Calculated properties

Ga₄P₃Sb (No. 38) / WC (remark: without LO-TO splitting) / highest Γ-point phonon frequency 358 1/cm
CdZnTe₂ (No. 156), at 3 GPa / bond-order (force field) (remark: without LO-TO splitting) / highest Γ-point phonon frequency 242 1/cm